RPBE predicts that the (10-11) surface of La2Rh3Ga (R-3m) has an adsorption energy of CO by RPBE of -2.16 eV.

GGA-PBEsol gives a cubic Pd$_3$CoSi$_8$(210) slab (Pm$\bar{3}$m) (no spin) a surface energy of 1.26 J/m2.